Computed values

r2SCAN+rVV10 run on P-4m2 HgCdTe2(001) [zincblende (100)] on P63/mmc InGaO3(10-12) finished: W_sep = 0.42 J/m², minimum interfacial distance = 2.55 Å, dipole potential step across the interface = -1.03 eV
r2SCAN+rVV10 with HSE06 band edges run on InGaSb2(001) [zincblende (100)] deposited on AlSb(100), coincidence cell 2 (remark: not checked against measurements) finished: valence band offset (InGaSb2 relative to AlSb) = 0.59 eV, conduction band offset (InGaSb2 relative to AlSb) = -0.85 eV
r2SCAN+rVV10 with HSE06 band edges run on cubic ZrO2(110) deposited on AlInP2(100) [zincblende (110)] finished: valence band offset (ZrO2 relative to AlInP2) = -3.16 eV, conduction band offset (ZrO2 relative to AlInP2) = -0.35 eV
r²SCAN run on GaN with an amorphous La0.6Zr0.4O1.46N0.16 overlayer (remark: a learned potential made the glass) finished: volumetric mass density of the gate dielectric = 5.713 g/cm^3, electronic dielectric constant of the gate insulator = 4.501
r2SCAN+rVV10 with HSE06 band edges run on I4/mmm Mn3Ga(001) on Amm2 BaTiO3(010) (remark: this method failed a lab check: a barrier's change between two metals on one substrate) finished: Φ_Bn = 0.15 eV, Φ_Bp = 3.36 eV
r²SCAN run on HfSi2 on Si(110), with segregated Mo finished: interfacial energy per unit area (γ_int) = 0.98 J/m²
r²SCAN run on interface between Ti2Pd3 and 6H-SiC(000-1) finished: interfacial energy per unit area (γ_int) = 1.58 J/m²
r2SCAN+rVV10 run on Ta2Si(101)/InSbS3(001) junction (remark: this method failed a lab check: work of separation) finished: W_sep = 2.22 J/m²
r2SCAN with HSE06 band edges run on Hf2Au on AlGaN2(10-10) (remark: this method failed its lab check) finished: Φ_Bn = 1.51 eV, Φ_Bp = 2.68 eV
HSE06+SOC run on AlAs/In0.4375Ga0.5625P on GaAs(001) finished: conduction band offset (In0.4375Ga0.5625P relative to AlAs) = 0.077 eV, valence band offset (AlAs relative to In0.4375Ga0.5625P) = -0.093 eV, theoretical E_g(AlAs) = 1.971 eV, theoretical E_g(In0.4375Ga0.5625P) = 1.955 eV
HSE06+SOC run on ZnTe/AlSb heterojunction, strained to GaSb (110) finished: valence band offset (ZnTe relative to AlSb) = -0.457 eV, theoretical E_g(ZnTe) = 1.953 eV, theoretical E_g(AlSb) = 1.433 eV
r²SCAN run on crystalline HfAlN2 on amorphous HfO2 with 2 O/nm² between them (remark: a learned potential made the glass; this method failed its lab check) finished: effective gate work function φ_m,eff = 3.444 eV
r²SCAN run on GaSb with an amorphous Mg0.6Ga0.4O1.2 overlayer (remark: a learned potential made the glass; this method failed its lab check) finished: volumetric mass density of the gate dielectric = 3.887 g/cm^3, electronic dielectric constant of the gate insulator = 3.088
r2SCAN with hybrid band edges run on GaAs with an amorphous Si0.7Y0.3O1.85 overlayer (remark: a learned potential made the glass; this method failed its lab check) finished: electron injection barrier = 2.963 eV, hole injection barrier = 3.616 eV
r2SCAN+rVV10 with HSE06 band edges run on tetragonal BaTiO3(110) deposited on GaAs(110) finished: valence band offset (BaTiO3 relative to GaAs) = -3.26 eV, conduction band offset (BaTiO3 relative to GaAs) = -1.28 eV
r2SCAN+rVV10 run on PdSb2(100)/LaOBr(001) junction finished: minimum interfacial distance = 3.31 Å, dipole potential step across the interface = 0.08 eV